We ran HSE06@PBE on BaAl2SnO6 [R32] (at 4.5 GPa) and found that its calculated minimum vertical band gap is 1.663 eV.
When TaSbV₂O₁₀ [No. 75] ((001) biaxial strain, ε∥ = +1.6%, ε⊥ = 0) is calculated with RPBE, the me* is 1.17 m_e.
We ran GGA-PBEsol on CdMgTe₂ [No. 156] ((0001)-plane biaxial strain: -1.6%) and found that its cell volume per atom is 33 A^3/atom.
We ran r²SCAN on Zr₃Ge₃N₈ [No. 146] ((0001)-plane biaxial strain: -1%) and found that its cell volume per atom is 13 A^3/atom.
When SrFe₂F₈ [No. 97] is calculated with r²SCAN, the net spin moment is 0.0 Bohr magnetons per atom.
We ran MACE-MPA-0 (machine-learned potential) on an ultrathin sheet of ReMoS₄ and found that its ΔHf is -0.7 eV atom⁻¹.
We ran PBE+D3(BJ) on Bi₂SbS₃ [No. 156] and found that its cell volume per atom is 26 A^3/atom.
When L10 CoNi [P4/mmm] is calculated with vdW-DF-cx (remark: without LO-TO splitting), the top zone-centre optical mode is 317 cm⁻¹.
When AsB₃O₆ [No. 5] (+2% uniaxial deformation along [001]) is calculated with r²SCAN, the hole conductivity effective mass (directional harmonic mean) is 3.464 m_e, the E(ε) − E(0) is 1.830 meV atom⁻¹ and the σ (uniaxial, tension positive) is 3.209 GPa.
We ran GGA-PBEsol on InGa₄As₅ [No. 82] and found that its bulk elastic modulus is 66 GPa.
We ran GGA-PBE on CuPt-ordered In₂PAs ((0001)-plane biaxial strain: +3%) and found that its cell volume per atom is 29 A^3/atom.
When B₆N₅P [No. 155] is calculated with rev-vdW-DF2, the hole conductivity effective mass (directional harmonic mean) is 0.464 m_e.